MgZn3Si2O8 [Imm2], neutral O vacancy (next to 1 Mg, 2 Si and 1 Zn), 28-atom cell
functional: GW (G₀W₀@r2SCAN)
computed widest gap near the Fermi level: 3.681 eV
computed gap between filled and empty levels: 3.681 eV

Ir2SrSi2, (100)-oriented film, ~8 Å thick, indexed on the ordered crystal's axes, outermost Ir replaced by Ru
functional: PBEsol
work function: 3.7 eV

In2ZnS2Se2 [P1], As_{S} defect (site 2 of 2), 1 of 10 replaced
functional: LDA
net spin moment of the cell: 1 μB
largest spin moment on one atom: 0.669 μB

In5Pt [I4/mcm]
functional: HSE06
remark: doubtful: it includes the strain energy of another functional's geometry
formation energy: -0.3 eV per atom

(100)-oriented cristobalite-type GeO2 surface [P4_12_12], 5.0 Å thin film
functional: r2SCAN+rVV10
surface energy: 0.7 J/m²

Ti3CoSi2 [Pnnm], (001) surface, 11.2 Å film
functional: HSE06
work function: 4.1 eV

normal spinel Al2MgO4, Co_{Mg} defect, 1 of 8 replaced
functional: r2SCAN
substitution energy: 3.7 eV

MoTa3N4 [P2/m]
functional: PBEsol
lowest optical phonon at the zone centre (negative if imaginary): 121.0 cm⁻¹

CdSrBaAs2 [Cmc2_1]
functional: r2SCAN
lattice constant a: 4.547 Å
lattice constant b: 17.66 Å
lattice constant c: 7.631 Å

V4Bi2GaAlO16 [P1]
functional: WC
remark: doubtful
mean electron effective mass: 2.09 electron masses

YPdAuAg [I-4m2]
functional: PBEsol
bulk modulus: 123 GPa

GaK3H6 [Fm-3m]
functional: PBEsol+D3(BJ)
volume: 14 Å³ per atom

Nb2ZrHfN4 [P-6m2], B_{N} defect (next to 3 Nb and 3 Zr), 1 of 16 replaced
functional: BEEF-vdW
substitution energy: 1.8 eV

Al2AgCo [I-4m2], Mn_{Co} defect, 1 of 9 replaced
functional: PBEsol
substitution energy: 0.5 eV

Rh3Ca2P [R-3m], V_{P}× defect, 24-site supercell
functional: HSE12s
density of states within about 0.4 eV of the Fermi level: 0.350 states/eV per atom

Au2MnMg [P4/mmm], Zn_{Mg} defect, 1 of 8 replaced
functional: r2SCAN
density of states within about 0.4 eV of the Fermi level: 0.339 states/eV per atom
spin polarisation near the Fermi level: -20.51 %
net spin moment of the cell: 35.28 μB
largest spin moment on one atom: 4.312 μB

Hg8Be2Se6TeS3 [C2]
functional: HSE06
remark: doubtful: it includes the strain energy of another functional's geometry
energy of mixing from BeHg4Se3Te2 and BeHg4Se3S2 in the Imm2 structure: 4.623 meV/atom

AuPd7 [Fm-3m]
functional: HSE06
density of states within about 0.4 eV of the Fermi level: 1.158 states/eV per atom

MoTa3As3P [Cm]
functional: HISS
density of states within about 0.4 eV of the Fermi level: 0.301 states/eV per atom

(010)-oriented GaInSe3 surface [Cc], 17.9 Å thin film
functional: HSE06
electron affinity: 4.5 eV

Zr2Mg [C2/m], Hf_{Zr} defect, 1 of 24 replaced
functional: r2SCAN+SOC
density of states within about 0.4 eV of the Fermi level: 0.739 states/eV per atom

AlTa8 [I4/mmm], V_{Ta}× defect (next to 2 Al and 12 Ta), 27-site supercell
functional: r2SCAN
mean outward shift of the defect site's first shell of neighbours: -0.025 Å
largest shift of a host atom: 0.172 Å

InPdPtLa [P-6m2]
functional: HSE06
remark: doubtful: it includes the strain energy of another functional's geometry
formation energy: -1.0 eV per atom

(100)-oriented TiZr5C6 surface [C2/m], 20.8 Å thin film
functional: vdW-DF-C09
remark: doubtful
work function: 3.9 eV